{"formula": "orthorhombic MgHgTe2", "sg": "Amm2", "xc": "SOGGA", "volume per atom [Å³ per atom]": 32.7}
{"formula": "half-Heusler ZrIrAs", "sg": "F-43m", "xc": "DFT (LDA)", "volume per atom [Å³ per atom]": 18.4}
{"formula": "rhombohedral As2SSe2", "sg": "R-3m", "case": "-1.5% (0001) biaxial strain", "xc": "DFT (LDA)", "volume per atom [Å³ per atom]": 20.5}
{"formula": "tetragonal Li2Be2PSb", "sg": "P4mm", "xc": "DFT-PBEsol", "C13 [GPa]": 22.72, "C33 [GPa]": 90.42, "C44 [GPa]": 32.98, "Poisson's ratio ν_H in the Hill approximation": 0.285, "longitudinal wave speed c_L in a polycrystal [km s⁻¹]": 5.126, "transverse elastic wave velocity in the polycrystal [km s⁻¹]": 2.810}
{"formula": "tetragonal MgIrCu2", "sg": "P4/mmm", "xc": "DFT-r2SCAN", "phonon contribution to the basal-plane electrical resistivity at 300 K [uOhm cm]": 8.266, "phonon-limited resistivity along the c axis at 300 K [uOhm cm]": 9.693, "λ": 0.291, "electronic MFP λ_e (T = 300 K) [nm]": 10.77}
{"formula": "rhombohedral AuAlS2", "sg": "R-3m", "xc": "rev-vdW-DF2", "calculated band gap [eV]": 1.59}
{"formula": "trigonal LiRhS2", "sg": "P-3m1", "xc": "PBEsol+SOC", "directionally averaged hole effective mass (harmonic mean) [m₀]": 1.178}
{"formula": "orthorhombic Mg3HfZr2Ir3In3", "sg": "Imm2", "xc": "DFT (LDA)", "remark": "doubtful", "directionally averaged hole effective mass (harmonic mean) [m₀]": 0.552}
{"formula": "tetragonal YLuVAsO8", "sg": "I-4m2", "xc": "DFT-PBEsol", "electron band mass [m₀]": 2.12}
{"formula": "rhombohedral CaGeIn4O8", "sg": "R3m", "xc": "DFT-PBEsol", "electron band mass [m₀]": 1.56}
{"formula": "CaYRu2Si2", "sg": "P4mm", "xc": "DFT-r2SCAN", "heat of formation [eV atom⁻¹]": -0.79}
{"formula": "tetragonal CsNaS", "sg": "P4/nmm", "xc": "DFT-HSE06", "heat of formation [eV atom⁻¹]": -1.15}